AgRbO in P4/nmm by PBE0@PBE -> theoretical band gap 2.30 eV
Zn2SeTe in P3m1 by r²SCAN -> theoretical band gap 1.00 eV; vs measured: ZnSe0.5Te0.5 (alloy, F-43m): band gap 2.12 eV
Co6WTa in P4/mmm, under uniaxial strain of -2.4% in the [110] direction by GGA-PBE -> theoretical band gap 0.00 eV
BiAuP2O7 in C2 by LDA -> theoretical band gap 3.15 eV
SnSi3S8 in C2, +5.4% shear, axes [010] and [001] by revPBE+D3(BJ) (remark: doubtful: it relaxed to a cell whose proportions differ from the given one's by over 8%) -> theoretical band gap 1.93 eV
PbInPtCu in F-43m by GGA-PBEsol -> theoretical band gap 0.00 eV
WZrO5 in I4mm by GGA-PBEsol -> theoretical band gap 1.35 eV
Al2CS in P3m1 by PBE0 -> theoretical band gap 3.23 eV